Calculated properties

Within binary-encounter-Bethe (BEB) theory on Hartree-Fock orbitals with an ωB97M-V threshold, gaseous AlCl3(CO) (name: carbonyltrichloroaluminium) (remark: this method missed its lab check) is found to have a maximum total ionisation cross section by electron impact of 13.7 Å².

Within binary-encounter-Bethe (BEB) theory on Hartree-Fock orbitals with an ωB97M-V threshold, gaseous SiCl3(OH) (name: trichloro(hydroxy)silane) (remark: this method missed its lab check) is found to have a maximum total ionisation cross section by electron impact of 12.6 Å².

gaseous AlMe2(nBu) (name: butyldimethylaluminium) was studied in binary-encounter-Bethe (BEB) theory on G0W0 levels//ωB97X-D3(BJ) (remark: this method missed its lab check), where its maximum total ionisation cross section by electron impact equals 22.0 Å².

Within binary-encounter-Bethe (BEB) theory on G0W0 levels//ωB97X-D3(BJ), gaseous WCpH (name: (cyclopentadienyl)hydridotungsten) (remark: not checked against measurements) is found to have a maximum total ionisation cross section by electron impact of 20.0 Å² and an electron kinetic energy at the ionisation cross-section peak (E_peak) of 65 eV.

Within binary-encounter-Bethe (BEB) theory on G0W0 levels//ωB97X-D3(BJ), gaseous Hf(OMe)4(NCMe) (name: (acetonitrile)tetramethoxohafnium) (remark: not checked against measurements) is found to have a maximum total ionisation cross section by electron impact of 32.0 Å² and an electron kinetic energy at the ionisation cross-section peak (E_peak) of 80 eV.

gaseous Hguan (name: N,N'-diisopropyl-N'',N''-dimethylguanidine) was studied in binary-encounter-Bethe (BEB) theory on G0W0 levels//ωB97X-D3(BJ) (remark: this method missed its lab check), where its maximum total ionisation cross section by electron impact equals 33.1 Å².

Within binary-encounter-Bethe (BEB) theory on Hartree-Fock orbitals with an ωB97M-V threshold, gaseous Ga(CH2Ph)Cl2 (name: (benzyl)dichlorogallium) (remark: this method missed its lab check) is found to have a maximum total ionisation cross section by electron impact of 23.1 Å².

Within binary-encounter-Bethe (BEB) theory on G0W0 levels//ωB97X-D3(BJ), gaseous SiHBr3 (name: tribromosilane) (remark: this method missed its lab check) is found to have a maximum total ionisation cross section by electron impact of 15.9 Å².

gaseous Cr(CO)5(CNMe) (name: pentacarbonyl(methyl isocyanide)chromium) was studied in binary-encounter-Bethe (BEB) theory on Hartree-Fock orbitals with an ωB97M-V threshold (remark: not checked against measurements; its ionization threshold is unsure), where its maximum total ionisation cross section by electron impact equals 22.5 Å² and its electron kinetic energy at the ionisation cross-section peak (E_peak) equals 94 eV.

Within binary-encounter-Bethe (BEB) theory on G0W0 levels//ωB97X-D3(BJ), gaseous TeOF (name: fluorooxotellurium) (remark: this method missed its lab check) is found to have a maximum total ionisation cross section by electron impact of 7.10 Å².

gaseous As(NH2)(OtBu)2 (name: aminobis(tert-butoxy)arsine) was studied in binary-encounter-Bethe (BEB) theory on G0W0 levels//ωB97X-D3(BJ) (remark: this method missed its lab check), where its maximum total ionisation cross section by electron impact equals 33.6 Å².

gaseous AlHI (name: hydridoiodoaluminium) was studied in binary-encounter-Bethe (BEB) theory on Hartree-Fock orbitals with an ωB97M-V threshold (remark: this method missed its lab check), where its maximum total ionisation cross section by electron impact equals 9.49 Å².

gaseous InH2(NHMe) (name: dihydrido(methylamido)indium) was studied in binary-encounter-Bethe (BEB) theory on G0W0 levels//ωB97X-D3(BJ) (remark: this method missed its lab check), where its maximum total ionisation cross section by electron impact equals 11.2 Å².

Within binary-encounter-Bethe (BEB) theory on Hartree-Fock orbitals with an ωB97M-V threshold, gaseous P(NCO)3 (name: tris(isocyanato)phosphine) (remark: this method missed its lab check) is found to have a maximum total ionisation cross section by electron impact of 14.0 Å².

Within binary-encounter-Bethe (BEB) theory on Hartree-Fock orbitals with an ωB97M-V threshold, gaseous SnMeBr (name: bromo(methyl)tin) (remark: this method missed its lab check) is found to have a maximum total ionisation cross section by electron impact of 11.6 Å².

gaseous XeF2 (name: xenon difluoride) was studied in binary-encounter-Bethe (BEB) theory on Hartree-Fock orbitals with an ωB97M-V threshold (remark: this method missed its lab check), where its maximum total ionisation cross section by electron impact equals 6.10 Å².

Within binary-encounter-Bethe (BEB) theory on Hartree-Fock orbitals with an ωB97M-V threshold, gaseous ZnMe2(NMe3) (name: dimethyl(trimethylamine)zinc) (remark: this method missed its lab check) is found to have a maximum total ionisation cross section by electron impact of 19.3 Å².

gaseous Ru(chd) (name: (1,3-cyclohexadiene)ruthenium) was studied in binary-encounter-Bethe (BEB) theory on G0W0 levels//ωB97X-D3(BJ) (remark: not checked against measurements), where its maximum total ionisation cross section by electron impact equals 25.9 Å² and its electron kinetic energy at the ionisation cross-section peak (E_peak) equals 67 eV.

Within binary-encounter-Bethe (BEB) theory on G0W0 levels//ωB97X-D3(BJ), gaseous ZrCl3(hmds) (name: (bis(trimethylsilyl)amido)trichlorozirconium) (remark: not checked against measurements) is found to have a maximum total ionisation cross section by electron impact of 42.2 Å² and an electron kinetic energy at the ionisation cross-section peak (E_peak) of 70 eV.

Within binary-encounter-Bethe (BEB) theory on G0W0 levels//ωB97X-D3(BJ), gaseous SiH(NH2) (name: amidohydridosilicon) (remark: this method missed its lab check) is found to have a maximum total ionisation cross section by electron impact of 7.04 Å².

gaseous Co(MeCp)(chd) (name: (1,3-cyclohexadiene)(methylcyclopentadienyl)cobalt) was studied in binary-encounter-Bethe (BEB) theory on Hartree-Fock orbitals with an ωB97M-V threshold (remark: not checked against measurements; its ionization threshold is unsure), where its maximum total ionisation cross section by electron impact equals 29.7 Å² and its electron kinetic energy at the ionisation cross-section peak (E_peak) equals 82 eV.

gaseous AlMe2(StBu) (name: (tert-butanethiolato)dimethylaluminium) was studied in binary-encounter-Bethe (BEB) theory on Hartree-Fock orbitals with an ωB97M-V threshold (remark: this method missed its lab check), where its maximum total ionisation cross section by electron impact equals 23.2 Å².

gaseous Sn(OH)(dmamp) (name: (1-dimethylamino-2-methyl-2-propoxo)(hydroxo)tin) was studied in binary-encounter-Bethe (BEB) theory on G0W0 levels//ωB97X-D3(BJ) (remark: this method missed its lab check), where its maximum total ionisation cross section by electron impact equals 27.9 Å².

gaseous Ga(NMe2)2 (name: bis(dimethylamido)gallium) was studied in binary-encounter-Bethe (BEB) theory on Hartree-Fock orbitals with an ωB97M-V threshold (remark: this method missed its lab check), where its maximum total ionisation cross section by electron impact equals 18.5 Å².